Calculated properties

Crystal; System; Theory; Remark; Result
N vacancy plus H close to the interface between Si3N4 and a polar face of GaN; 1.4 Å into the amorphous Si3N4 from interface 2, the N face, (000-1), of GaN against Si3N4; r²SCAN; "one site in one model; the passivant doesn't stay bonded at the defect; its depth differs with its charge; the same calculation in HSE06 missed its lab check"; transition level above valence band of GaN (+2/0) 2.04 eV
O vacancy plus F close to the interface between SiO2 and a polar face of GaN; 1.4 Å into the amorphous SiO2 from interface 2, the N face, (000-1), of GaN against SiO2; TASK; "one site in one model; its depth differs with its charge; the same calculation in HSE06 missed its lab check"; transition level above valence band of GaN (+1/-1) 2.80 eV
complex of one oxygen vacancy and 2 hydrogen atoms near the interface of Al2O3 on GaN(0001); 2.7 Å into the amorphous Al2O3 from interface 1, the Ga face, (0001), of GaN against Al2O3; r²SCAN; "one site in one model; one charge is only metastable; the passivant doesn't stay bonded at the defect; the defect moves or rebonds away from this site; the same calculation in HSE06 missed its lab check"; transition level above valence band of GaN (+3/+2) -0.43 eV
interstitial O in the near-interface region of the Al2SiO5/GaN(0001) system; 1.3 Å into the GaN from interface 2, the N face, (000-1), of GaN against Al2SiO5, bonded to 4 Ga at charge +2, bonded to 3 Ga at charge -2; TASK; "one site in one model; includes a wider rearrangement of the stack; the defect moves or rebonds away from this site; its depth differs with its charge; the same calculation in HSE06 missed its lab check"; transition level above valence band of GaN (+2/0) 0.98 eV